First-principles data

fluorinated m-HfO2(-111) at a coverage of 18.3 F atoms nm⁻², surface Hf atom (bonded to 4 F and 4 O; 2.2 Å below the adsorbate-free surface's top heavy atom) beside intact adsorbed SiH3(NiPr2), θ = 0.76 nm⁻² by r2SCAN+rVV10 (remark: the surface is metastable, as it has a lower form; a bond of the surface opens) => shortest bond length Hf-F 1.90 Å, longest bond length Hf-F 2.22 Å, shortest bond length Hf-O 2.10 Å, longest bond length Hf-O 2.42 Å